{"compound": "amorphous SiO₂ with 4.1×10¹⁴ OH/cm²", "system": "reaction O-[C4H12NSi]* + Hf(OiPr)4 → O-Hf(OiPr)3* + [C4H12NSi]OiPr (Hf(OiPr)4 = tetraisopropoxohafnium) at a full inhibitor layer of bis(dimethylamino)dimethylsilane (bound by SiMe2(NMe2)2 + H* → SiC4H12N* + C2H7N; 2.1 per nm²), A = 1.45 nm² per cell", "method": "ωB97M-V//r2SCAN+rVV10", "remark": "not checked against measurements; an unconfirmed saddle; one patch of a glass that a learned potential made; the slab has a lower form", "TS energy relative to separated reactants [eV]": 0.21, "ETS − EIS, with the adsorbed state as initial state (IS) [eV]": 1.45}